First-principles data

[r²SCAN+rVV10] GaAgBa2N [P21/m, no. 11] (remark: metallic, and in good metals electrons carry most of the heat): bulk over shear modulus = 2.56, longitudinal sound speed = 2.89 km/s, transverse sound speed = 1.46 km/s, mean sound speed = 1.64 km/s, Debye temperature = 162 K, minimum lattice thermal conductivity = 0.36 W/(m K)
[DFT (r2SCAN)] In2CuY [I4/mmm, no. 139]: electrons per atom (filled shells, In 5p) = 2.1, band centre from the Fermi level (filled shells, In 5p) = -2.84 eV
[hybrid DFT (HSE06)] NpCaNa2Br8 [P2/m, no. 10]: theoretical least direct gap = 2.35 eV
[r²SCAN+U] Ti3Mn5Ca7SrO24 [Cm, no. 8]: volume = 10.8 Å³ per atom